formula & system & functional & remark & Bader charge of Hf (ground state) [e] & Bader charge of Hf (with the core hole, counting its charge) [e] & range of the initial-state Hf 4f7/2 shifts over the like atoms (highest less lowest) [eV] \\
\hline
surface-hydroxylated m-HfO$_2$(-111) (2.3 OH_t and 2.3 OH_br per nm²) & surface Hf atom (bonded to 6 O, and to Cl of the adsorbate; 1.5 Å below the adsorbate-free surface's top heavy atom; one of 2 alike) beside intact adsorbed Si2Cl6, coverage = 0.76/nm2 & r2SCAN on r2SCAN+rVV10 geometries & partly dissociated, with a bond stretched by over 18%; at best metastable, as a reacted form is lower & 2.66 & 2.79 & 0.19 \\